tetragonal WCoRu2 in P4/mmm
functional: DFT (r2SCAN)
field gradient Vzz (W): -2.24 ×10²¹ V/m²
field gradient's asymmetry (W): 0.07
field gradient Vzz (Co): -2.40 ×10²¹ V/m²
field gradient's asymmetry (Co): 0.88
quadrupole coupling size (Co): 24.3 MHz
highest NQR line (Co): 4.78 MHz

monoclinic Ti6NiPt5 in C2/m
functional: DFT (r2SCAN)
states at the Fermi level per eV per atom of its element (Ti 3d): 0.86
states at the Fermi level per eV per atom of its element (Ni 3d): 0.56
states at the Fermi level per eV per atom of its element (Pt 5d): 0.22

Mg(NH3)2Cl2 in Imma
functional: GW (G₀W₀@r2SCAN)
theoretical band gap: 8.30 eV

hexagonal Ba3Fe2TiO9 in P63mc
functional: hybrid DFT (HSE06)
theoretical band gap: 1.91 eV